crystal & symmetry & method & plasma energy of the free electrons [eV] \\
\hline
CuBi & #51 & r2SCAN, from the optical spectrum & 4.97 \\
PtInAl & #216 & r2SCAN, from the optical spectrum & 8.11 \\